DFT results

[HSE06@PBE] SnGe2SiO8 (space group Cmmm), ε_[010] = +0.8%, uniaxial: theoretical band gap = 3.73 eV
[DD-r²SCANH] Cs2KHfOF5 (space group I4mm): theoretical band gap = 8.77 eV